DFT results

crystal, system, functional, remark, proportion of the band due to the named motion [%]
α-cristobalite SiO2(101) with 4.9 single silanols per nm², "band of the bend of OH bonded to Si (mixed with the Si-O stretch of OH bonded to Si; the lower in wavenumber of 2 such; one mode per cell) at the reacting site after the step O-H* + SiMe3(OEt) → O-SiMe2(OEt)* + CH4, 1.6 nm² cell", r2SCAN+rVV10, the product may have lower forms, 55
"Si(100)-(2×1), with one H on each dimer atom", "band of the skeletal bend at C bonded to three C and Ru (the higher in wavenumber of 2 such; 2 modes per cell) at the reacting site after the step Si-H* + Ru(EtCp)(dmpd) → Si-Ru(EtCp)* + Hdmpd (dmpd = 2,4-dimethylpentadienyl), 1.2 nm² cell", r2SCAN+rVV10, the product may have lower forms, 32
β-Si3N4(0001) with 6.0 NH2 and 6.0 NH per nm², "band of the torsion of NH2 bonded to Hf (mixed with the wag of NH2 bonded to Hf; rock of NH2 bonded to Hf; one mode per cell) at the reacting site after the step N-Hf(NH2)(NEtMe)2* + NH3 → N-Hf(NH2)2(NEtMe)* + HNEtMe (earlier: Hf(NEtMe)4 binds at N-H and loses NEtMe as HNEtMe, then NH3 replaces the grafted group's NEtMe with NH2, releasing HNEtMe), 1.5 nm² cell", r2SCAN+rVV10, "the product may have lower forms; less sure, as it couples to atoms that were held", 47
"α-Al2O3(0001) (hydroxylated, bridging OH: 15.3 nm⁻²)", "band of the rock of CH3 bonded to C (mixed with the twist of CH2 bonded to C and Zn; wag of CH2 bonded to C and Zn; the lower in wavenumber of 2 such; 2 modes per cell) at the reacting site after the step O-SiMe3* + ZnEt2 → O-ZnEt* + SiMe3Et (earlier: SiMe3(NMe2) binds at O-H and loses NMe2 as HNMe2), in-plane cell area of 1.4 nm²", r2SCAN+rVV10, the product may have lower forms, 48
bare Ru(0001), "band of the rock of CH3 bonded to Si (mixed with the rock of CH3 bonded to Ru and Si; the higher in wavenumber of 2 such; one mode per cell) at the reacting site before the step SiMe3* → SiMe2* + Me* (earlier: SiMe3(NMe2) dissociates at its bond to NMe2), 1.0 nm² cell", r2SCAN+rVV10, -, 63
Mo(110) with no preadsorbed species, "band of the wag of NH2 bonded to Mo and N (one mode per cell) at the reacting site after the step N2H4 → NHNH2* + H* (N2H4 dissociates at a bond to H), in-plane cell area of 1.1 nm²", r2SCAN+rVV10, the product may have lower forms, 76